First-principles data

| Formula | Space group | expt. | Theory | Result |
|---|---|---|---|---|
| kyawthuite (BiSbO₄) | - | - | a calculation of effective masses (r2SCAN on HSE06's structure, without spin-orbit coupling) | m_h* along the lightest direction 0.96 m0; m_h* along the heaviest direction 16.61 m0; energy separation to the next band at the valence band maximum 0.21 eV; minimum interband spacing to the next-higher band over near-edge electron states 0.61 eV; minimum energy spacing between the highest and second-highest valence bands near the band edge 0.10 eV |
| NaH | Fm3̄m, No. 225 | density 1.396 g/cm³ (rock-salt), cohesive energy 91.7 kcal/mol, or 1.99 eV per atom (atomization energy per formula unit) | r2SCAN+rVV10 | calculated density 1.46 g/cm³; energy relative to the most stable decomposition products -298 meV per atom; atomization energy per atom 2.03 eV atom⁻¹ |